Within r2SCAN shifted to the HSE06 gap, NaMnVSe₃ (space group P2₁/m, monoclinic) is found to have a refractive index for 589 nm light polarised parallel to the a-axis of 2.75, a refractive index at 589 nm normal to the ab plane of 2.91 and a refractive index for 589 nm light polarised parallel to the b-axis of 3.13.

KTlAl₂Br₈ (space group R3̄, rhombohedral) was studied in r2SCAN shifted to the HSE06 gap + spin-orbit coupling, where its ordinary index no at 589 nm (E ⊥ c) equals 1.83 and its n (E ∥ c, λ = 589 nm) equals 1.84.

Sr₂RhIrO₈ (space group P1̄, triclinic) was studied in r2SCAN shifted to the HSE06 gap, where its refractive index for 589 nm light polarised at an angle of 20° to the a-axis equals 2.24, its refractive index at 589 nm for light polarized at 37° to b equals 3.33 and its RI at 589 nm (32° from the c axis) equals 3.66.

ScPaS₃ (space group Cmcm, orthorhombic) was studied in r2SCAN shifted to the HSE06 gap, where its refractive index for 589 nm light polarised parallel to the a-axis equals 1.53, its refractive index for 589 nm light polarised parallel to the b-axis equals 1.55 and its n (E ∥ c, λ = 589 nm) equals 1.75.

Sr₂BiCuO₆ (space group C2/m, monoclinic) was studied in r2SCAN shifted to the HSE06 gap, where its refractive index for 589 nm light polarised at an angle of 7° to the a-axis equals 2.16, its refractive index for 589 nm light polarised parallel to the b-axis equals 2.72 and its principal refractive index at 589 nm (axis nearly normal to the ab plane) equals 2.74.

Within r2SCAN+U shifted to the HSE06 gap, Rb₆NiSi₂O₈ (space group P1̄, triclinic) is found to have a refractive index at 589 nm for light polarized at 37° to b of 1.61, a refractive index for 589 nm light polarised at an angle of 34° to the a-axis of 1.61 and a RI at 589 nm (46° from the c axis) of 1.67.

PuPS₄ (space group P1̄, triclinic) was studied in r2SCAN+rVV10 shifted to the HSE06 gap, where its RI at 589 nm (17° from the c axis) equals 2.23, its refractive index at 589 nm for light polarized at 13° to b equals 2.36 and its index of refraction at 589 nm approximately perpendicular to the bc-plane equals 2.44.

Within r2SCAN shifted to the HSE06 gap, LiTl₂Rh₃F₁₂ (space group R3̄m, rhombohedral) is found to have an ordinary index no at 589 nm (E ⊥ c) of 1.87 and a n (E ∥ c, λ = 589 nm) of 1.79.

Within r2SCAN shifted to the HSE06 gap + spin-orbit coupling, CdI₂ (space group P3̄m1, trigonal) is found to have an ordinary index no at 589 nm (E ⊥ c) of 2.36 and a n (E ∥ c, λ = 589 nm) of 2.33. Experimentally, CdI2 (phase not stated) has a refractive index of 2.7 (at 600 nm).

AgCuSO₄ (space group I4̄, tetragonal) was studied in r2SCAN shifted to the HSE06 gap, where its ordinary index no at 589 nm (E ⊥ c) equals 1.82 and its n (E ∥ c, λ = 589 nm) equals 1.88.

Within r2SCAN shifted to the HSE06 gap, La₂ZnHfO₆ (space group R3̄, rhombohedral) is found to have an ordinary index no at 589 nm (E ⊥ c) of 2.10 and a n (E ∥ c, λ = 589 nm) of 2.01.

Within r2SCAN shifted to the HSE06 gap, Na₂FeS₂ (space group Ibam, orthorhombic) is found to have a refractive index for 589 nm light polarised parallel to the a-axis of 2.20, a refractive index for 589 nm light polarised parallel to the b-axis of 2.12 and a n (E ∥ c, λ = 589 nm) of 2.94.